r²SCAN+rVV10 predicts that polar orthorhombic (Pca21) Hf0.5Zr0.5O2 with Gd on 6.25% of the cation sites and compensating vacancies on 1.56% of the O sites ((111) thin film under +2% biaxial strain, one quasirandom Hf15Zr15Gd2O63 supercell) has a mean Gd charge state from Bader partitioning, positive for electron loss of 2.21 e, a mean Hf charge state from Bader partitioning, positive for electron loss of 2.73 e, a mean Zr charge state from Bader partitioning, positive for electron loss of 2.69 e and a mean O charge state from Bader partitioning, positive for electron loss of -1.36 e.